Calculated properties

Within SevenNet-0 (machine-learned potential), ZnMoF6 (R-3) is found to have a lowest Γ-point phonon frequency excluding acoustic modes (imaginary reported as negative) of -171.0 1/cm.
Within HISS, Cu₂ThK₂S₄ (C2/m) is found to have a lowest Γ-point phonon frequency excluding acoustic modes (imaginary reported as negative) of 71.81 1/cm.
InAlP2 (P3m1) (at 2 GPa) was studied in DFT (PBEsol), where its lowest Γ-point phonon frequency excluding acoustic modes (imaginary reported as negative) equals 68.45 1/cm, its Tr(κL)/3 at room temperature equals 34.96 W/(m·K), its κph(300 K) perpendicular to the c axis equals 39.18 W/(m·K), its κL along the c axis at room temperature equals 26.51 W/(m·K) and its isotropic average of the lattice thermal conductivity tensor at room temperature in the absence of isotopic disorder equals 35.06 W/(m·K).
Ag2CdGeS4 (I-42m) (+2% uniaxial strain along [100]) was studied in HSE06 hybrid DFT, where its lowest Γ-point phonon frequency excluding acoustic modes (imaginary reported as negative) equals 41.60 1/cm.